[r2SCAN] bixbyite In2O3, (N_{O} + Si_{In}) complex, charge +4, C1 symmetry, atom: the defect's Si, with 3 O and 1 N as neighbours (remark: the defect has a further local mode, which wasn't calculated): on-site force constant (stiffest axis, with all other atoms held) = 51.6 eV/Å², on-site force constant (middle axis, with all other atoms held) = 38.9 eV/Å², on-site force constant (softest axis, with all other atoms held) = 37.1 eV/Å²
[r2SCAN on HSE06 geometries] C (Fd-3m), (Be_{C} + O_{C}) complex, charge +1, spin 1/2, about Cs symmetry, nucleus: C with 4 C at 1.53 to 1.55 Å, 2.42 Å from the atom with the most spin: net spin on the atom (in its Voronoi cell) = 0.033 electrons
[ωB97M-V/SMD//B3LYP-D4] the aqueous cleavage of the Si-O bond of SiF3-OSiH3 (a cluster model of SiO2) by acid hydrolysis with H3O⁺, 2 further explicit waters, etchant at 1 mol/L, associative path (remark: this method missed its lab check; in ωB97M-V/SMD it lies below a neighboring minimum, so is no barrier from that side; probably too high, as the hydronium must stay beside the bond): Gibbs energy of the third transition state relative to the separated reactants (Si-O breaks, 25 °C) = 62.1 kJ/mol
[r2SCAN+rVV10] 2H-MoSe2 (P63/mmc), interstitial Pt: distance from the Pt atom to its nearest neighbour, Se (charge 0) = 2.31 Å
[r2SCAN+rVV10] AlN(10-10) with OH on every surface Al and H on every surface N, one per atom, reaction O-H* + WF6 → O-WF5* + HF (first ligand exchange), in-plane supercell area 0.93 nm² (remark: other bonds change too): zero-point correction to the activation barrier (from the adsorbed state) = -0.03 eV, zero-point correction to the adsorption energy before reaction = 0.04 eV
[rev-vdW-DF2] bare Nb(110), ordered monolayer of the carboxylic acid C19H38O2 (R-COOH → RCOO* + ½ H2, R = octadecyl), 4.34 molecules per nm², 1 per cell (remark: not checked against measurements): work function of the uncoated surface = 4.68 eV
[ωB97X-D3(BJ)] activated complex through which MoI4 and Zn(C2H5)2 exchange ligands in the gas phase to form Mo(C2H5)I3 and Zn(C2H5)I, triplet pathway: magnitude of the imaginary frequency = 35 cm-1, Mo-Zn distance (additional bond between the two reactants) = 2.72 Å, Mo-Zn Mayer bond order (additional bond between the two reactants) = 0.21, I-Zn distance (additional bond between the two reactants) = 2.87 Å, I-Zn Mayer bond order (additional bond between the two reactants) = 0.20, total Hirshfeld charge on the first reactant's atoms = 0.01 e
[DD-PBE0 on HSE06 geometries] beta-Ga2O3, (Zn_{Ga} + H_{i}) complex, charge +1, spin 1/2, on the Ga site with 4 O at a mean 1.84 Å, about C1 symmetry, nucleus: Ga with 4 O at 1.81 to 1.91 Å, 1.91 Å from the atom with the most spin (remark: the isotropic part lacks core polarization): isotropic ⁶⁹Ga hyperfine coupling a = -65.1 MHz, axial ⁶⁹Ga hyperfine coupling b (A∥ = a + 2b) = -1.02 MHz
[r2SCAN] Mo3Al (Pm-3n), Cr3Si-type structure, in tension along [100], other stresses relaxed: Young's modulus (at small strain) = 392 GPa
[LAK on r2SCAN geometries] amorphous In-Ga mixed oxide with a molar In-to-Ga ratio of 1:1, O atom (bonded to 2 In and 1 Ga at 1.86 to 2.16 Å), melt-quench model no. 6, without defects (remark: such values missed their lab check; a learned potential made the glass): quadrupole coupling C_Q of ¹⁷O = -2.88 MHz
[rev-vdW-DF2] bare Ru(0001), band of the antisymmetric deformation of CH3 bonded to three Ru (2 modes per cell) at the reacting site after the step GaMe3 → GaMe2* + Me*, 1.0 nm² cell (remark: not checked against measurements; the product may have lower forms): infrared intensity (per cell, field normal to the surface) = 0.0 km/mol
[RPBE] diffusion of the pair of substitutional Al and a vacancy on Si sites along the (103)[010] symmetric tilt grain boundary in C11b WSi2 (remark: not checked against measurements): segregation energy from the same defect in bulk WSi2 (negative if bound) = -1.25 eV
[HSE06] polar orthorhombic (Pca21) Hf0.25Zr0.75O2 with Ba on 3.12% of the cation sites and compensating vacancies on 1.56% of the O sites, stress-free, one quasi-random Zr24Hf7BaO63 cell, single domain, axis 1 the long one and 3 along the polarization as counted from fluorite (remark: not checked against measurements): piezoelectric constant e33 = -1.34 C/m², piezoelectric constant e31 = -1.99 C/m², piezoelectric constant e32 = -1.84 C/m², piezoelectric constant e15 = -0.36 C/m², piezoelectric constant e24 = 0.52 C/m²
[HISS + one-dimensional multiphonon theory with HSE06 coupling] α-quartz GeO2 (P3121), Vac_{Ge}, μ_tot(q = -3) = 1 μB, μ_tot(q = -4) = 0 μB (remark: one charge is never the lowest (negative U); an unsure charge correction; one vibration describes it poorly; from an extrapolated curve; other routes probably dominate; such values missed their lab check badly, and real capture can be far faster): direct multiphonon capture cross-section at 300 K (hole capture at charge -4) = 8e-23 cm²
[r2SCAN] ZnS (F-43m), Cu on Zn's site at the S core of the 30° Shockley partial, Burgers vector 1/6⟨112⟩, line along ⟨110⟩, glide plane (111), core structure: glide set, unreconstructed, one defect per 15.2 Å of line (remark: not checked against measurements): transition level above the bulk valence band (0/-1, in the bulk) = 0.71 eV
[harmonic transition-state theory on rev-vdW-DF2] the reaction HCOOH* → HCO* + OH* on Ir(211) precovered with 1.6 acac per nm², 1.82 nm² cell, acac: acetylacetonate (remark: this method missed its lab check on clean surfaces' barriers; the layer has a lower arrangement that the search missed; counts from the reactant's rearranged layer; the top may be too high, as its layer is in a higher form than the reactant's; the search may have missed a lower arrangement of the layer): log10 of the backward rate constant in s⁻¹ (300 °C, per site at unit coverages) = -1.4
[DD-r2SCAN] alpha-GaN, (Be_{Ga} + Ca_{Ga}) complex, μ_tot(q = +1) = 1 μB, μ_tot(q = 0) = 0 μB (remark: such barriers missed their lab check, and real ones can be far lower): classical capture barrier from the configuration-coordinate curves (electron capture at charge +1) = 1.01 eV
[HSE06 ΔSCF on r2SCAN+rVV10 geometries] hydroxylated monoclinic HfO2(-111), with 2.3 terminal OH and 2.3 bridging OH per nm², C atom (bonded to O and Co; C-O 1.14 Å, C-Co 1.78 Å) of intact adsorbed Co(CO)3(NO), coverage 0.76 per nm² (remark: not checked against measurements; a bond of the surface opens; less sure, as electrons probably drifted into a level that the hole pulls down): core-level C 1s binding-energy shift (relative to C bonded to O and Co in gaseous Co(CO)3(NO)) = -1.74 eV
[HSE06] Ge dangling bond with two Ge and one O back bonds near the Ge(001)/HfO2 interface, 0.4 Å into the Ge from interface 2, the lower (001) face of Ge against HfO2, total charge 0, reaction: among the atoms of Ge-H + HF, a step that breaks Ge-H, O-Hf, Hf-O, O-H and Hf-F and forms Ge-F, Hf-O and H-H (remark: one path at one site in one model; an end point may not be fully relaxed; may include a change elsewhere in the stack; not checked against measurements): energy of the final state relative to the neutral passivated site alone and HF in the gas = 0.24 eV
[transition-state theory on r2SCAN+rVV10] amorphous SiO_x (x = 1.75) in a supercell of composition Si40O70, reaction Si-O + H2 → Si-H + H-O of one molecule with one Si-O bond, one reaction site chosen for its low-lying saddle point, scissile bond 1.65 Å, target Si with a first shell of 3 O and 1 Si, leaving O shared by 2 Si at an angle of 135° (remark: not checked against measurements; the glass is a bond-switching model; no tunnelling or back reaction): log10 of the prefactor in s⁻¹ (including the zero-point term, 25 °C) = 10.6, log10 of the rate constant in s⁻¹ (once the molecule is beside the bond, 400 °C) = -4.7, log10 of the rate per bond in s⁻¹ (in equilibrium with the gas at 1 bar, 400 °C) = -7.8, log10 of the prefactor in s⁻¹ (including the zero-point term, 400 °C) = 10.4, log10 of the rate constant in s⁻¹ (once the molecule is beside the bond, 900 °C) = 1.5, log10 of the rate per bond in s⁻¹ (in equilibrium with the gas at 1 bar, 900 °C) = -1.6
[r2SCAN+rVV10] Bi_6 on clean InP(110), lowest-lying isomer found, unreacted with the support (remark: this method missed its lab check): binding energy per atom against isolated adatoms (positive if bound) = 0.75 eV, binding energy per atom against free atoms (positive if bound) = 2.61 eV, energy to split into adsorbed clusters of 4 and 2 atoms = 1.06 eV, energy to split into adsorbed clusters of 3 and 3 atoms = 1.66 eV
[BEEF-vdW on rev-vdW-DF2 geometries] 4H-SiC(0001) slab whose top Si atoms each carry one OH, ordered monolayer of the aminosilane C15H36N2Si (O-H* + R-SiMe2(NMe2) → O-SiMe2R* + HNMe2, R = 11-aminoundecyl), molecules packed at 3.05 per nm², 1 to a cell (remark: not checked against measurements; on the hexagonally stacked one of this polytype's two terraces): reaction energy per molecule (from the uncoated surface and the gas, negative if favourable) = -0.63 eV
[r2SCAN] MgAl2O4 (Fd-3m), cleavage on the (111) plane, spinel structure, cut between atomic planes 0.58 Å apart, with Mg outermost on one side and Al on the other (remark: not checked against measurements): peak traction (in rigid separation) = 49.3 GPa, opening at the peak traction = 0.6 Å
[LAK ΔSCF on r2SCAN geometries] amorphous In-Zn oxide (In:Zn = 1:2), In atom (with a share of the trapped electrons; neighbours O at 2.06, 2.09 and 2.31 Å; nearest metal Zn at 2.56 Å; 3.11 Å from the defect) at interstitial H (charge -1; as a hydroxyl; nearest metals Zn at 2.5 Å, Zn at 2.7 Å, In at 2.8 Å, Zn at 2.8 Å and In at 3.1 Å) (remark: not checked against measurements; a learned potential made the glass; it may ionize in a larger cell; metals trap two of the electrons, and in HSE06 such forms are almost never as stable as charge +1; includes a lasting rearrangement of the glass; without the cell's charged background, about 0.2 eV higher per unit of positive charge): core-level In 3d binding-energy shift (relative to its element's mean in the defect-free film) = -0.98 eV
[r2SCAN+rVV10] amorphous SiO2 network averaging 1/6 OH group per Si atom (model stoichiometry Si36O75H6), reaction Si-OH + CH3OH → Si-OCH3 + H2O of one molecule with one Si-OH bond, attack at Si in 4-fold O coordination, leaving O attached to 1 H and 1 Si with a bond angle of 120°, at one 1.61 Å bond selected for a low-energy TS (remark: barely checked against measurements; the glass is a bond-switching model; probably about 0.2 eV too low, to judge by coupled cluster on molecules): transition-state energy (relative to the free gas and the empty glass) = 0.43 eV, activation barrier (from the molecule's lowest state beside the bond) = 0.92 eV
[r2SCAN molecular dynamics] α-cristobalite SiO2(101) (4.9 single Si–OH per nm²) modified with HF at 0.6 nm⁻², recoil ejection of F from the surface, F atom 1.62 Å below the topmost atom, with 1 F-Si bond to the surface, 8.628 eV recoil along the outward surface normal, 1.63 nm² cell, 0 K, single trajectory: gain in potential energy (at 63.34 fs) = 6.88 eV, gain in potential energy (at 76.84 fs) = 7.03 eV, gain in potential energy (at 91.84 fs) = 7.10 eV, gain in potential energy (at 106.84 fs) = 7.19 eV, gain in potential energy (at 123.34 fs) = 7.20 eV
[LAK with a full core hole on r2SCAN geometries] amorphous In-Zn mixed oxide with a molar In-to-Zn ratio of 1:3, O atom (of a hydroxyl; neighbours Zn at 1.97 Å (which has 4 O), Zn at 2.07 Å (4 O), In at 2.27 Å (5 O); H at 0.969 Å; 0.97 Å from the defect) at interstitial H (charge +1; as a hydroxyl; nearest metals Zn at 2.4 Å, Zn at 2.5 Å, Zn at 2.7 Å, In at 2.8 Å and Zn at 3.0 Å), 1 eV smearing, energy calibration from the experimental ZnO peak position (remark: not checked against measurements; a learned potential made the glass): peak cross-section of the O K-edge absorption (1st of 2 peaks) = 1.30 Mb, peak cross-section of the O K-edge absorption (2nd of 2 peaks) = 0.99 Mb
[HISS] H_i near the SiO2/Si-strained Si0.75Ge0.25(110) interface, in Si0.75Ge0.25, 2.2 Å from interface 1, bonds to 2 Si in charge state +1, to 1 Si in charge state -1 (remark: one site in one model; the same calculation in HSE06 missed its lab check): transition level above valence band of Si0.75Ge0.25 (+1/0) = 0.52 eV, transition level above valence band of Si0.75Ge0.25 (0/-1) = 0.98 eV
[LAK on r2SCAN geometries] amorphous In-Ga oxide (In:Ga = 1:2), In atom (with a share of the trapped electrons; neighbours O at 2.12, 2.21, 2.23, 2.34 and 2.41 Å; nearest metal In at 2.78 Å; 2.61 Å from the defect) at interstitial H (charge -1; as a hydroxyl; nearest metals Ga at 2.4 Å, Ga at 2.6 Å, In at 2.6 Å, Ga at 2.7 Å and In at 3.0 Å) (remark: such values missed their lab check, which had only other elements; a learned potential made the glass; metals trap two of the electrons, and in HSE06 such forms are almost never as stable as charge +1): quadrupole coupling C_Q of ¹¹⁵In = 288 MHz, field-gradient asymmetry η = 0.83
[HSE06] one H atom captured in an O vacancy in a-InWZnO_x (In:W:Zn = 3:1:2) (remark: a learned potential made the glass; not checked against measurements): standard deviation over sites of the reaction energy per H of filling the vacancy from H2 gas (charge 0 when empty and +1 when filled, Fermi level at the conduction band minimum) = 0.30 eV, standard deviation over sites of the reaction energy per H of filling the vacancy from H2 gas (charge +2 when empty and +1 when filled, Fermi level at the conduction band minimum) = 0.56 eV
[r2SCAN] wurtzite ZnO, P_{O}, μ_tot(q = 0) = 1 μB, μ_tot(q = -1) = 0 μB (remark: such values missed their lab check): emission width at 0 K (hole capture at charge -1) = 0.33 eV
[ωB97M-V/SMD//B3LYP-D4] the aqueous cleavage of the Si-Si bond of SiF3-Si(GeH3)3 (a cluster model of SiGe) by OH⁻, 3 further explicit waters, etchant at 1 mol/L, associative path (remark: this method missed its lab check): electronic energy of the fourth transition state relative to the separated reactants (H transfer) = -111.1 kJ/mol, electronic energy of the product complex relative to the separated reactants = -242.9 kJ/mol